Calculated properties

S on O's site next to Y on Hf's site in monoclinic HfO2 (P21/c) (charge +1, on the O site with 3 Hf at 2.04 to 2.14 Å) was studied in DFT (r2SCAN), where its atoms-in-molecules (AIM) charge of one oxygen atom 1.8 Å from the defect's center equals -1.20 e, its Bader charge on a single O atom at 2.3 Å from the defect centre, the lower of 2 distinct values there equals -1.37 e, its Bader charge of one O atom 2.3 Å from the defect center (higher value of the 2 types at that distance) equals -1.31 e, its atoms-in-molecules (AIM) charge of one hafnium atom 2.6 Å from the defect's center equals 2.56 e, its atoms-in-molecules (AIM) charge of one hafnium atom 2.7 Å from the defect's center equals 2.57 e and its atoms-in-molecules (AIM) charge of one oxygen atom 3.0 Å from the defect's center equals -1.36 e. the surface reaction Hf(HBr)NBr<sub>3</sub>_ads → HfNBr<sub>3</sub>_ads + HBr_ads at the Hf/N-terminated (100) surface of HfN was studied in harmonic transition-state theory on r2SCAN+rVV10//rev-vdW-DF2 (remark: the same calculation in rev-vdW-DF2 missed its lab check on barriers; freeing the products takes more than this barrier; only an estimate, as no saddle converged; a reactant or product has no intact minimum), where its decadic logarithm of the forward rate coefficient in s⁻¹ at 200 °C equals 8.9, its decadic logarithm of the forward rate coefficient in s⁻¹ at 300 °C equals 9.4 and its decadic logarithm of the forward rate coefficient in s⁻¹ at 400 °C equals 9.8. ZnSe (F-43m) with Br on 1.56% of the Se sites (3.4×10²⁰ cm⁻³) (periodic array of neutral dopants, at the undoped r2SCAN lattice, no spin-orbit coupling) was studied in DFT (r2SCAN) (remark: not checked against measurements), where its E<sub>F</sub> − E<sub>C</sub> equals 0.866 eV. Within hybrid DFT (HSE06), interstitial iron diffusion in magnesium oxide (MgO) (path: the lowest for long-range travel, charge 0) (remark: a rival form or path lies close; the supercell may bias an open shell's anisotropy; not checked against measurements) is found to have a lowest principal component of the activation elastic dipole tensor, transition state minus the orientation average of the ground state (positive if the crystal expands) of -6.1 eV, an intermediate principal component of the activation elastic dipole, saddle point minus orientation-averaged ground state (positive if it expands the crystal) of -1.4 eV and a maximum eigenvalue of the elastic dipole difference P<sub>saddle</sub> − ⟨P<sub>gs</sub>⟩, with ⟨ ⟩ the average over orientations (positive = expansive) of 4.1 eV. Within HISS, a near-interface As dangling bond back-bonded to one Al, one Ga and one In in Al<sub>2</sub>O<sub>3</sub>/As-terminated In<sub>0.5</sub>Ga<sub>0.5</sub>As(001) (1.0 Å into the In0.5Ga0.5As from interface 2, the lower As-terminated (001) face of In0.5Ga0.5As against Al2O3, total charge 0, reaction: As• + H2S → As-SH + H) (remark: one path at one site in one model; the released atom ends up bonded, not free; an end point may not be fully relaxed; more than one step, with one saddle converged; the path dips below its start; HSE06 and r2SCAN have different tops; no saddle lies above both ends; not checked against measurements) is found to have an E<sub>a</sub>,fwd of 0.00 eV. Nickel at an interstitial site in hafnium diboride (HfB<sub>2</sub>) (P6/mmm, #191) was studied in PBEsol on r2SCAN geometries (remark: not checked against measurements; may not be converged with the cell's size; it pushes an atom of B off its site), where its heat of solution of Ni from bulk nickel equals 6.26 eV. the gas-phase protolysis NbCp(CO)4 + CH3OH → Nb(CH3O)(CO)4 + CpH was studied in ωB97X-D3(BJ), where its Nb-O distance (new bond, first product) equals 1.90 Å, its Mayer bond order between the newly bonded Nb and O atoms in the first product equals 0.89, its first product's Hirshfeld charge on niobium equals 0.49 e, its H-C distance (new bond, second product) equals 1.11 Å and its Mayer bond index for the H-C bond formed in the second product equals 0.92. Within r2SCAN with HSE06 band edges, calcium replacing gallium in α-gallium(III) oxide (remark: a further charge may be stable; this method missed its lab check) is found to have a maximum stable charge state of 1 e and a lowest stable defect charge state of -1 e. An O atom (bonded to 4 In; 3.06 Å from the defect) at interstitial H (charge +1; as a hydroxyl; nearest metals In at 2.6 Å, In at 2.7 Å, In at 2.7 Å, In at 2.9 Å and In at 2.9 Å) in amorphous In<sub>2</sub>O<sub>3</sub> (a-In<sub>2</sub>O<sub>3</sub>) was studied in LAK on r2SCAN geometries (remark: such values missed their lab check; a learned potential made the glass), where its ¹⁷O quadrupolar coupling constant C_Q equals -2.67 MHz. Pt on Sr's site in cubic SrTiO3 (Pm-3m) was studied in DD-RSH-CAM (remark: not converged with the cell's size; spin-orbit coupling matters here, and is left out; less sure for a partly filled d or f shell; an unsure finite-size correction; the carriers may be the host's own; a charge may not be stable), where its transition level (+5/+6) above E<sub>v</sub> equals 0.58 eV and its transition level (+5/+6) below E<sub>c</sub> equals 3.69 eV. Within DD-RSH-CAM, manganese replacing hafnium in HZO (HfZrO<sub>4</sub>) (P2<sub>1</sub>, #4) (alloy with an ordered atomic arrangement) (remark: less sure for a partly filled d or f shell; a charge may not be stable; this method missed its lab check) is found to have a donor level (0/+1) above E<sub>v</sub> of 1.76 eV, a donor level (0/+1) below E<sub>c</sub> of 4.96 eV, an acceptor level (−1/0) above E<sub>v</sub> of 1.77 eV and an acceptor level (−1/0) below E<sub>c</sub> of 4.95 eV. the Si(NH<sub>2</sub>)(OH)<sub>2</sub>-NH<sub>2</sub> cluster model of silicon nitride at the third transition state of H<sub>3</sub>PO<sub>4</sub>-mediated Si–N bond hydrolysis in water (3 further explicit waters, etchant at 1 mol/L, associative path; at this point: Si-N breaks) was studied in B3LYP-D4/C-PCM, where its Si–N(leaving group) distance equals 2.816 Å and its magnitude of the imaginary vibrational frequency equals 141 1/cm. W on Ga's site with added H near the interface of amorphous HfO2 on amorphous InGaZnO4 (6.1 Å into the amorphous InGaZnO4 from interface 1) was studied in HISS (remark: one site in one model; one charge is only metastable; the glass itself may hold the carrier; includes a wider rearrangement of the stack; an unsure charge correction; not checked against measurements), where its E(+4/+3) − E<sub>V</sub>, with E<sub>V</sub> of amorphous InGaZnO<sub>4</sub> equals 3.76 eV, its E(+4/+2) − E<sub>V</sub>, with E<sub>V</sub> of amorphous InGaZnO<sub>4</sub> equals 3.99 eV and its E(+3/+2) − E<sub>V</sub>, with E<sub>V</sub> of amorphous InGaZnO<sub>4</sub> equals 4.21 eV. the surface reaction CH<sub>3</sub>CH(CH<sub>3</sub>)OH_ads → CH<sub>3</sub>CH(CH<sub>3</sub>)O_ads + H_ads on Mo(110) with 5.3 × 10¹⁴ cm⁻² of preadsorbed I (slab area 1.12 × 10⁻¹⁴ cm² per cell) was studied in rev-vdW-DF2, where its d<sub>TS</sub>(O-H), breaking bond equals 1.31 Å, its ν‡ (magnitude of the imaginary frequency, fixed slab) equals 1346 1/cm, its net Bader charge of the adsorbate at the transition state equals -0.47 e and its ZPE correction to the forward barrier equals -0.18 eV. Iron at an interstitial site in sapphire (aluminum oxide) (most favourable atomic arrangement for each defect charge) was studied in hybrid DFT (HSE06) (remark: not checked against measurements), where its charge-state +3 relaxation volume, Fermi level pinned to the valence band edge equals 13.3 Å³ and its defect relaxation volume in charge state +3 at E<sub>F</sub> = E<sub>CBM</sub> equals 37.9 Å³. An O atom (bonded to 1 In and 2 Ga at 1.86 to 2.20 Å) in a-InGaO (In:Ga = 1:1) (sample 6, generated by quenching, no defect introduced) was studied in LAK on r2SCAN geometries (remark: such values missed their lab check; a learned potential made the glass), where its ¹⁷O quadrupolar coupling constant C_Q equals 4.18 MHz. Within RPBE at r2SCAN's lattice, nitrogen replacing oxygen neighboring hydrogen at an interstitial site in tetragonal tin monoxide (q = 0, point group C1, approximately Cs) is found to have a bond length r(N–H) in the defect centre of 1.028 Å. Within DFT (r2SCAN), an O vacancy near the interface of SiO<sub>2</sub> on strain-relaxed Si<sub>0.25</sub>Ge<sub>0.75</sub>(001) (2-coordinated site (all Si) in amorphous SiO<sub>2</sub>, 4.4 Å away from interface 2) (remark: one site in one model; shallow levels aren't counted) is found to have a sole stable charge state within the Si<sub>0.25</sub>Ge<sub>0.75</sub> band gap of 0.00 e. Within DFT (r2SCAN), Al on In's site with added H near the interface of amorphous HfO2 on amorphous In2O3 (3.0 Å into the amorphous In2O3 from interface 1) (remark: one site in one model; its depth differs with its charge; not checked against measurements) is found to have an E<sub>b</sub> (positive if bound) vs. interstitial H 4.9 Å into amorphous In<sub>2</sub>O<sub>3</sub>, E<sub>F</sub> at the valence band maximum of amorphous In<sub>2</sub>O<sub>3</sub> of -0.19 eV and an E<sub>b</sub> (positive if bound) vs. interstitial H 4.9 Å into amorphous In<sub>2</sub>O<sub>3</sub>, E<sub>F</sub> at mid-gap of amorphous In<sub>2</sub>O<sub>3</sub> of -0.19 eV. the second transition state in the aqueous cleavage of the Si-O bond of SiH2(SiH3)-OH (a cluster model of silicon) by water (3 further explicit waters, in pure water, associative path; at this point: Si-O breaks and 2 H transfers) was studied in ωB97M-V/SMD//B3LYP-D4, where its bond order (Wiberg) of the Si–O linkage to the departing fragment equals 0.46, its q<sub>IAO</sub>(central Si) equals 0.87 e and its q<sub>IAO</sub>(leaving O) equals -0.90 e. a single H adatom on Ir(100) was studied in transition-state theory on RPBE with r2SCAN+rVV10's prefactor (remark: the same calculation in r2SCAN+rVV10 missed its lab check on barriers), where its single-path hopping rate in the most favourable direction at 25 °C equals 3.1e+11 s⁻¹ and its single-path hopping rate in the most favourable direction at 100 °C equals 7.2e+11 s⁻¹. Within harmonic transition-state theory on r2SCAN+rVV10//rev-vdW-DF2, the elementary step AlH(CH<sub>3</sub>)<sub>2</sub>* ⟶ AlH(CH<sub>3</sub>)* + CH<sub>3</sub>* on RuAl(100) (Al termination) precovered with 11.2 CO/nm² (slab area 1.07 × 10⁻¹⁴ cm² per cell) (remark: the same calculation in rev-vdW-DF2 missed its lab check on clean surfaces' barriers; an adsorbed state may be short-lived; the layer rearranges into a higher form than its reference, and a lower one may exist; the barrier may be too low, as DFT didn't follow the whole path) is found to have a decadic logarithm of the forward rate coefficient in s⁻¹ at 200 °C of -6.6, a decadic logarithm of the forward rate coefficient in s⁻¹ at 300 °C of -3.5 and a decadic logarithm of the forward rate coefficient in s⁻¹ at 400 °C of -1.4. Arsenic at an interstitial site in stibnite antimony sulfide (Pnma, #62) was studied in hybrid DFT (HSE06) (remark: a lower state may be missing; a charge may not be stable; an unsure finite-size correction; this method missed its lab check), where its transition level (+3/+5) above E<sub>v</sub> equals 0.21 eV and its transition level (+3/+5) below E<sub>c</sub> equals 1.62 eV. Within rev-vdW-DF2, the band of the Si-H stretch of SiH3 bonded to O (the 3rd highest in wavenumber of 3 such; one mode per cell) at the reacting site before the step O-H* + O-SiH3* → (O)2SiH2* + H2 (earlier: SiH3(NiPr2) binds at O-H and loses NiPr2 as HNiPr2) on a-InGaZnO<sub>4</sub> terminated by OH at an areal density of 6.9 nm⁻² (computational cell 1.2 nm² in area) (remark: such values missed their lab check in r2SCAN+rVV10; one small patch, and a learned potential made the glass) is found to have a harmonic wavenumber of 2063 1/cm.